crystal; symmetry; theory; result
Pt2SrZn; R-3m; DFT (r2SCAN); "width of hyperbolic range 0.00 eV; mean interband ε2 from 800 to 2500 nm 37"
Cs3S6UY2; C2/m; hybrid DFT (HSE06); theoretical least direct gap 0.83 eV
NiSr2Zn2; C2/m; DFT (r2SCAN); "field gradient Vzz (Ni) 1.81 ×10²¹ V/m²; field gradient's asymmetry (Ni) 0.40; quadrupole coupling size (Ni) 7.09 MHz; highest NQR line (Ni) 3.64 MHz"
CuZn5; Cm; DFT (r2SCAN); "states at the Fermi level per eV per atom of its element (Cu 3d) 0.048; states at the Fermi level per eV per atom of its element (Zn 3d) 0.004"
O8TiV3; Cc; r2SCAN+U; "elastic constant (C44) 60.6 GPa; elastic constant (C55) 74.1 GPa; elastic constant (C66) 52.5 GPa; elastic constant (C15) 12.0 GPa; elastic constant (C25) 7.3 GPa; elastic constant (C35) -2.4 GPa"
C11H12N2O9; P-1; r2SCAN+rVV10; "electron mass (at 8° from [110]) 6.5 m_e; electron mass (at 26° from the normal to the bc plane) 23 m_e"
TlCa2ScBr8; P2/m; r2SCAN+rVV10; "field gradient Vzz (Tl) 8.85 ×10²¹ V/m²; field gradient's asymmetry (Tl) 0.66; field gradient Vzz (Ca) -0.95 ×10²¹ V/m²; field gradient's asymmetry (Ca) 0.84; quadrupole coupling size (Ca) 0.933 MHz; highest NQR line (Ca) 0.185 MHz"
B19 MoIr; Pmma; DFT (r2SCAN); "shear modulus 182 GPa; Young's modulus 462 GPa; Poisson ratio 0.27; density 16.2 g/cm³; hydrostatic bulk modulus 332 GPa; universal anisotropy index 0.13"